Computed values

Formula & Symmetry & System & Method & Calculated band gap [eV] \\
\hline
zinc cadmium telluride (ZnCdTe$_{2}$) & No. 156 & 2/2 SL & PBEsol & 0.59 \\